First-principles data

According to DFT-r2SCAN, LiY3GeS7 (space group P6_3) has a V/N of 20.4 Å³ per atom. According to r²SCAN+U, ZnNiCoO(PO4)2 (space group Pnma) has a V/N of 11.2 Å³ per atom. At the DFT-r2SCAN level, Ca3La2Pd2 (space group C2/m) shows a V/N of 31.4 Å³ per atom. At the DFT-r2SCAN level, Hf3Ir2Zn3 (space group P-62m) shows a V/N of 17.8 Å³ per atom. At the r²SCAN+rVV10 level, Na2AgCuCl4 (space group Pmn21) shows a V/N of 21.4 Å³ per atom. At the DFT-r2SCAN level, Co5Ir3 (space group C2/c) shows a V/N of 12.2 Å³ per atom. At the DFT-r2SCAN level, YRh2Zn3 (space group P6/mmm) shows a V/N of 16.5 Å³ per atom. At the r²SCAN+U+rVV10 level, Suzuki-phase Na6MnBr8 shows a V/N of 26.8 Å³ per atom. According to DFT-r2SCAN, YNiPdGe2 (space group I-4m2) has a V/N of 17.1 Å³ per atom. According to r²SCAN+U, Co2ThPaO8 (space group I-4m2) has a V/N of 13.9 Å³ per atom. According to DFT-r2SCAN, Pd2Ag9Au (space group P-1) has a V/N of 16.8 Å³ per atom. At the DFT-r2SCAN level, MgGa6Al (space group P4/mmm) shows a V/N of 17.5 Å³ per atom.